Calculated properties

Ca- and Mo-codoped o-HfO₂ (Pca2₁), Ca at 3.12% and Mo at 3.12% of the cation sublattice, fully relaxed at zero stress, one Hf₃₀CaMoO₆₄ special quasirandom structure, uniform switching path that exchanges the polar and spacer layers | r²SCAN (remark: the same calculation in r2SCAN+rVV10 missed its lab check; another path to the same state is lower; real films switch at far lower fields) | intrinsic coercive field from the maximum slope of the switching path, forward 17.6 MV/cm | E_c,int from the path's maximum slope, backward direction 12.6 MV/cm
Ge (germanium), pair made of Al at a substitutional site and C at a substitutional site (Al_Ge–C_Ge), at the measured lattice, charge -1, C3v symmetry, local vibrational mode: the 2nd highest of 4, 2-fold degenerate | r²SCAN | fractional contribution of the defect's carbon atom to the kinetic energy of the mode 0.93
amorphous multicomponent oxide with In, Ga and Zn cations in a mole ratio of 2:3:1, O atom (bonded to 2 Ga and 1 Zn; 3.11 Å from the defect) at interstitial H (charge +1; as a hydroxyl; nearest metals Ga at 2.3 Å, Zn at 2.5 Å, In at 2.6 Å, Ga at 3.0 Å and In at 3.2 Å) | LAK on r2SCAN geometries (remark: such values missed their lab check; a learned potential made the glass) | C_Q (e²qQ/h) of ¹⁷O 4.28 MHz
HfZrO4 (Pc), La on Hf's site next to Ta on Hf's site, polar orthorhombic phase, Hf and Zr in alternate (001) planes, charge +1, spin 1/2, about C1 symmetry, nucleus: La with 8 O at 2.29 to 2.96 Å, part of the defect, 2.32 Å from the atom with the most spin | HSE06 (remark: a lower, rearranged state exists) | net unpaired spin inside the atomic Voronoi polyhedron 0.031 electrons | PAW-sphere s spin population of the atom 0.003 electrons | PAW-sphere p spin population of the atom 0.019 electrons | d contribution to the site's PAW-sphere spin magnetisation 0.006 electrons | f component of the site's PAW-sphere spin magnetisation 0.005 electrons
isolated Nb adatom at the B-type step (triangular microfacet) on Ir(111) | transition-state theory on r2SCAN+rVV10 (remark: this method missed its lab check on barriers) | rate constant k(25 °C) per path for hops along the step's lower edge 0.10 s⁻¹ | rate constant k(100 °C) per path for hops along the step's lower edge 47 s⁻¹ | rate constant k(250 °C) per path for hops along the step's lower edge 51000 s⁻¹ | rate constant k(400 °C) per path for hops along the step's lower edge 2.4e+06 s⁻¹
GaP (gallium phosphide), pair made of N substituting for P and a H interstitial defect (N_P–Hᵢ), 0 charge state, C_3v configuration | r²SCAN | defect bond length d_N-H from a single-k-point calculation in the 64-site supercell 1.048 Å | net μ_spin 1 Bohr magnetons
amorphous SiO₂ surface with 4.1 fluorine atoms per square nanometer, etch step (*O)2SiF2 + H2O(g) → (*O)SiF2(OH) + *OH (H2O breaking the Si-O back bond; once the site has reacted with 1 HF), Si site with initial bond lengths Si-F 1.56, 1.57 Å and Si-O 1.60, 1.60 Å, breaking the 1.60 Å bond, 1.45 nm² cell | HSE06-D3(BJ)//r2SCAN+rVV10 with a CCSD(T) cluster correction (remark: not checked against measurements; one patch of a glass that a learned potential made; one site of one small amorphous model; the surface is metastable, as it has a lower form) | adsorption energy E_ads before reaction (negative = exothermic) -0.40 eV | ΔE_rxn from isolated reactants to product -0.30 eV
bare RuAl(110), ordered monolayer of the amine C8H19N (R-NH2 → RNH2*, R = octyl), 3.19 molecules per nm², 2 per cell | r2SCAN+rVV10 on rev-vdW-DF2 geometries (remark: not checked against measurements; r2SCAN+rVV10's magnetism here may be an artefact) | ΔE_rxn per molecule (vs uncoated surface + gas, negative if favourable) -1.81 eV | substrate work function before coating 4.82 eV
CoSi₂ film grown by thermal ALD from sequential Co(CH₂CHCH₂)(CO)₃ and Si₂H₆ exposures, in that order, on Co/Si-terminated CoSi₂(110), doses: 10 Pa for 2 s then 100 Pa for 10 s, with 5 s purges | a mean-field microkinetic model on RPBE//rev-vdW-DF2 (worse than guessing on published processes) (remark: this model missed its lab check; the model has no sink for the precursor's carbon, so any that stays limits growth; no growth of CoSi2; that may be false, as this functional puts deposition too far uphill; not yet steady) | net Co atom uptake per ALD cycle at 100 °C 0.00 atoms/nm² | net Si atom uptake per ALD cycle at 100 °C 0.0084 atoms/nm²
near-interface O vacancy complexed with 2 H atoms at a-Al₂O₃/monolayer WSe₂, 1.7 Å from interface 1 on the amorphous Al₂O₃ side | r2SCAN+rVV10 (remark: one site in one model; includes a wider rearrangement of the stack; not checked against measurements) | binding energy (positive if bound) relative to 2 separate atoms of interstitial H 4.8 Å into the amorphous Al2O3 (Fermi level at the VBM of monolayer WSe2) 0.62 eV
exchange reaction SnCl₂(g) + SiF₄(g) → SnClF(g) + SiClF₃(g) | ωB97X-D3(BJ) | S(TS) − ΣS(isolated starting reactants) at 298 K and 1 bar for step 2 of 2 on the singlet path -149.1 J/(mol K) | zero-point energy contribution to the transition-state enthalpy relative to the separated reactants (singlet pathway, step 2 of 2) 0.3 kJ mol⁻¹
bixbyite indium oxide (Ia-3), B substituting for O (B_O), q = +5, B relaxed off-site to a vacancy–interstitial-like geometry, no electron–phonon scattering, defect density 1e20 cm⁻³ | HSE06 (partly with r2SCAN force constants) + T-matrix and Boltzmann transport (remark: the same calculation in r2SCAN missed its lab check on dopants that give free carriers; the defect's scattering is probably a little low) | κ_lat at 300 K with boundary scattering (L = 20 nm) 2.84 W/mK | κ_lat at 300 K with boundary scattering (L = 100 nm) 4.11 W/mK | κ_lat at 300 K with boundary scattering (L = 1000 nm) 6.47 W/mK